Q: What does rev-vdW-DF2//r2SCAN+rVV10 give for the reaction OH* + aniline → NHPh* + H2O (surface group's replacement) on hydroxylated TiO2 (anatase) (001), 4.7 terminal OH/nm^2 (1.28 nm² surface cell) (remark: not checked against measurements; the barrier may be largely the molecule's release from another site)?
A: The forward reaction barrier from the adsorbed state is 1.14 eV, the ΔE‡ measured from the infinitely separated reactants is 0.26 eV, the reverse barrier from the adsorbed products is 0.08 eV and the ΔE‡_overall, largest rise from any state to a subsequent one, desorption step included is 1.35 eV.